DFT results

Q: What does TASK give for As-on-Ga substitution close to the Al2O3/In0.5Ga0.5As(001) interface, In0.5Ga0.5As cation-terminated (0.6 Å into the In0.5Ga0.5As from interface 1, the upper cation-terminated (001) face of In0.5Ga0.5As against Al2O3, site bonded to 2 As + 2 O) (remark: one site in one model; one charge is only metastable; the same calculation in HSE06 missed its lab check)?
A: The E(-1/-2) − EV, with EV of In0.5Ga0.5As is 1.62 eV.